Calculated properties

DFT (r2SCAN) run on ScHf2TiN5 [Cm] finished: density = 7.53 g/cm³, cohesive energy = 6.91 eV/atom
DFT-PBE run on TmBi2O4I [P4/mmm] finished: density = 8.65 g/cm³, energy above competing phases = -27 meV/atom
r2SCAN+U run on Ni2Fe3F12 [P2] finished: density = 4.29 g/cm³, energy above competing phases = 65 meV/atom
DFT (r2SCAN) run on La2Zn8Al9 [R-3m] finished: density = 5.21 g/cm³, cohesive energy = 2.96 eV/atom, states at Fermi level = 0.353 per eV per atom
DFT (r2SCAN) run on LaCo2 [R3m] finished: density = 8.48 g/cm³, cohesive energy = 4.39 eV/atom, states at Fermi level = 0.58 per eV per atom
r2SCAN+rVV10 run on TlZnF3 [Pm-3m] finished: density = 7.88 g/cm³, energy above competing phases = -13 meV/atom, cohesive energy = 3.72 eV/atom
DFT (r2SCAN) run on Mn6PtInN2 [Fm-3m] finished: density = 8.55 g/cm³, energy above competing phases = 17 meV/atom, cohesive energy = 4.18 eV/atom, states at Fermi level = 0.30 per eV per atom
DFT (r2SCAN) run on Eu2Nb2O7 [Fd-3m] finished: density = 6.74 g/cm³, energy above competing phases = 23 meV/atom, cohesive energy = 6.54 eV/atom, states at Fermi level = 0.94 per eV per atom